Calculated properties

Zn3In2Ge3N8 (Cmm2), neutral Ge interstitial (Ge_i), 32-atom cell, from the pure elements
functional: hybrid DFT (HSE06)
remark: doubtful: it includes the strain energy of another functional's geometry
defect formation enthalpy ΔH_f: 4.31 eV

Sr3Bi2 (R-3c), Se substituting for Bi, 1 in 12
functional: vdW-DF2
remark: doubtful: the moment doesn't fit the electron count, so bands are partly filled on this k-mesh
M_tot per cell: 0.779 Bohr magnetons
maximum spin magnetic moment on a single atom: 0.021 Bohr magnetons

Sc4SnN2S (P-6m2), neutral N-on-S antisite defect (N_S), 32-atom cell
functional: HISS
density of states within about 0.4 eV of the Fermi energy: 0.270 states/eV per atom

Si4CGe3 (Cm)
functional: DFT (r2SCAN)
formation energy from the elements: 0.24 eV per atom

VRuCoSi3 (R3m), neutral Ru-on-Co antisite defect (Ru_Co), 24-atom cell
functional: hybrid DFT (HSE06)
density of states within about 0.4 eV of the Fermi energy: 0.420 states/eV per atom

Sc3RhCu2 (P-3m1), (10-10) face, 11.8 Å film
functional: optB88-vdW
density of states within about 0.2 eV of the Fermi energy: 0.774 states/eV per atom

Ce2Pd4CuGa3 (P-4m2)
functional: DFT (r2SCAN)
remark: doubtful: the cells may be in different spin or electronic states, so their differences needn't come from the stated change
density of states within about 0.4 eV of the Fermi energy: 1.010 states/eV per atom
DOS spin polarization near E_F: 47.10 %
maximum spin magnetic moment on a single atom: 0.885 Bohr magnetons

Sc8SnSiGe2S4 (C2/m)
functional: hybrid DFT (HSE06)
computed electronic band gap: 0.00 eV

SrAuSbSe3 (P21/m), neutral Sb vacancy (V_Sb), 24-atom cell, from the pure elements
functional: DFT (PBEsol)
defect formation enthalpy ΔH_f: 2.38 eV

V4Pd (Fmmm), (100) face, 9.2 Å film
functional: DFT (r2SCAN)
work function: 3.88 eV

Ga2NP (Pmc21), (110) surface, 9.1 Å film
functional: hybrid DFT (HSE06)
computed electronic band gap: 2.22 eV

InGa2Al4N7 (R3m), N-site S (S_N) (site 5 of 7), 1 in 21
functional: hybrid DFT (HSE06)
computed max. energy gap near E_F: 1.740 eV
computed E_gap (HOMO-LUMO): 0.000 eV

L12-ordered Fe3Pt, Fe-site In (In_Fe), 1 in 24
functional: DFT (PBEsol)
substitution energy: -0.01 eV

Hf7TiIr4 (Imma), middle pair
functional: DFT (r2SCAN)
shortest Ti···Ti pair distance d_min: 4.383 Å

MgBeZnTe3 (P3m1), neutral Be-on-Zn antisite defect (Be_Zn), 24-atom cell, from the pure elements
functional: PET-OMAD-S+D3(BJ) (machine-learned potential)
defect formation enthalpy ΔH_f: 0.12 eV

BaIr2Sn2 (I4/mmm), (100) face, 8.9 Å film
functional: optB88-vdW
density of states within about 0.2 eV of the Fermi energy: 0.535 states/eV per atom

Nb5AlSn2 (I4/mcm), (101) face, 4.6 Å film
functional: DFT (r2SCAN)
computed electronic band gap: 0.00 eV

BaIrRhB2 (I-4m2), (100) face, 7.8 Å film
functional: HSE12s
computed electronic band gap: 0.00 eV

KLaTi2O6 (P4/mmm), O-site N (N_O) (site 3 of 3), 8.33% N
functional: SCAN
M_tot per cell: 1 Bohr magnetons
maximum spin magnetic moment on a single atom: 0.562 Bohr magnetons

B11 TiAu
functional: MS-B86bl
remark: doubtful: it includes the strain energy of another functional's geometry
formation energy from the elements: -0.53 eV per atom

Y3Sc2InN6 (C2/m), (100) face, 15.0 Å film
functional: hybrid DFT (HSE06)
E_vac − E_VBM: 3.53 eV

TiWCo5RuAl4 (Pmmm)
functional: PET-OMat-S (machine-learned potential)
incompressibility: 179 GPa

Na2GaI3 (C2/m), I-site Te (Te_I) (site 1 of 2), 1 in 15
functional: hybrid DFT (HSE06)
computed max. energy gap near E_F: 2.130 eV
computed E_gap (HOMO-LUMO): 0.709 eV
M_tot per cell: 1 Bohr magnetons
maximum spin magnetic moment on a single atom: 0.222 Bohr magnetons

V2WMo2 (R-3m)
functional: SCAN+rVV10
remark: doubtful: it includes the strain energy of another functional's geometry
formation energy from the elements: -0.14 eV per atom